Computed values

Task: estimate the HSE06 result for monoclinic ordered Sc0.5In0.5N [Cm].
Answer: crystallographic density Dx 5.260 g/cm^3, mean nearest-neighbor separation 2.111 Å, lattice parameter along the a axis 12.48 Å, lattice parameter b 3.544 Å, unit cell dimension c 6.106 Å and interaxial angle β in the conventional cell 118.6 degrees

Q: What does PBEsol give for YScSn [P4/nmm]?
A: The N(E) within ~0.2 eV of EF is 1.037 states/eV per atom, the isotropic shear modulus μ (Hill approximation) is 39.52 GPa, the Young's modulus (Voigt–Reuss–Hill average) is 99.69 GPa, the second-order elastic constant C11 is 98.79 GPa, the second-order elastic constant C12 is 63.58 GPa and the second-order elastic constant C13 is 36.32 GPa.

Task: estimate the r²SCAN result for monoclinic RuNi3Nb8 [C2/m] (biaxial ε∥ = -2%, (001) plane).
Answer: N(E) within ~0.4 eV of EF 0.947 states/eV per atom, E_strained − E_unstrained 10.17 meV atom⁻¹ and average in-plane normal stress (+ tensile, − compressive) -5.101 GPa

Task: estimate the r²SCAN result for hexagonal IrCe [P63/mmc].
Answer: average volume per atom 23.0 Å^3/atom

Task: estimate the HSE06 result for tetragonal Cu2PtMn [I4/mmm].
Answer: net magnetic moment μ 1.13 Bohr magnetons per atom

Task: estimate the PBEsol result for hexagonal lithium zinc arsenide [P63/mmc].
Answer: effective mass of electrons 0.09 m_0

Task: estimate the HSE06 result for monoclinic SnMg2S3O [Cm] (+3.6% shear, axes [001] and [010]).
Answer: mean nearest-neighbor separation 2.231 Å, minimum first-shell distance around Sn 2.162 Å and distance from Sn to its farthest first-shell neighbor 2.206 Å

Q: What does r2SCAN+SOC give for Ca2AuAl7 [P4mm]?
A: The average volume per atom is 20.4 Å^3/atom.